Ti7MoN8 (space group Fm-3m), (111) surface, ending in half a plane of Ti over 4 N by r2SCAN -> average surface energy 3.06 J/m², mean direction-averaged surface stress (tensile positive) -0.4 N/m
cubic perovskite BaMoO3 (space group Pm-3m, cubic), (111) facet, BaO3 termination above Mo and, on the other side, Mo termination above BaO3 by r2SCAN -> average surface energy 1.58 J/m², mean direction-averaged surface stress (tensile positive) -1.1 N/m
tetragonal SrAgGa6 (space group P4/mmm, tetragonal), (101) facet, Ga termination above 2 Ga and, on the other side, Sr termination above Ga by r2SCAN -> average surface energy 0.90 J/m², mean direction-averaged surface stress (tensile positive) 0.8 N/m
monoclinic RhRuS4 (space group P2_1/c, monoclinic), (100) facet, S termination above Ru and, on the other side, S termination above Rh by r2SCAN -> average surface energy 0.73 J/m², mean direction-averaged surface stress (tensile positive) 2.5 N/m